A neutral O interstitial in TaZrAlO6 (P42nm) (36-atom cell, from the pure elements) was studied in MACE-MPA-0 (machine-learned potential), where its E_form equals 1.60 eV.